Within vdW-DF-cx, WInO4 in Cmmm is found to have an atomic volume of 12 Å3/atom. ScNi4In in F-43m was studied in r²SCAN, where its DOS within ~0.2 eV of E_F equals 0.717 states/eV per atom, its Drude ħω_p (rms average over x, y and z) equals 3.542 eV and its ρ_0λ averaged over transport directions equals 11.82 10⁻¹⁶ Ω m². AuCu3O2 in P2 was studied in HSE06, where its theoretical direct band gap equals 1.745 eV and its harmonic mean of the directional hole effective masses equals 0.479 m₀. InGa2AsBi2 in I-4m2 was studied in HSE06, where its DOS within ~0.2 eV of E_F equals 0.022 states/eV per atom. Within PET-OMat-S+D3(BJ) (machine-learned potential), In3B2As5 in Imm2 is found to have a θ_D from elastic constants of 304.3 K. MgLaYAl in F-43m was studied in AM05, where its atomic volume equals 26 Å3/atom. Na5InO4 in P2/m was studied in r²SCAN+rVV10, where its atomic volume equals 13 Å3/atom. Within PBEsol, ordered Sc0.5Ga0.5N in R-3m (+1% strain applied along the [0001] axis) is found to have a min. optical phonon freq. at Γ (imag. as negative) of 128.7 1/cm, an average κ_L at 300 K of 9.983 W/(m K), a 300 K lattice thermal conductivity (LTC) transverse to the c axis of 10.81 W/(m K), a lattice thermal conductivity parallel to c (300 K) of 8.334 W/(m K) and a directionally averaged lattice thermal conductivity at 300 K without isotope scattering of 10.03 W/(m K). Within r²SCAN+SOC, CoPt2 in Immm is found to have a DOS within ~0.2 eV of E_F of 0.770 states/eV per atom, a largest atomic spin magnetic moment of 2.152 Bohr magnetons and a maximum absolute site-resolved orbital moment m_orb of 0.055 Bohr magnetons. AgCu2GaS4 in I-42m was studied in r²SCAN+D3(BJ), where its DOS within ~0.2 eV of E_F equals 0.695 states/eV per atom. Within LDA, NbAg4 in I4/m is found to have a min. optical phonon freq. at Γ (imag. as negative) of 126.0 1/cm. Within PBEsol, Hf3NbCN3 in P4/mmm is found to have a C33 of 616.8 GPa, a C44 of 133.6 GPa, a ν_H of 0.240, a polycrystalline longitudinal sound velocity of 6.488 km/s, a S-wave velocity of the polycrystalline material of 3.794 km/s and a θ_D from elastic constants of 557.4 K.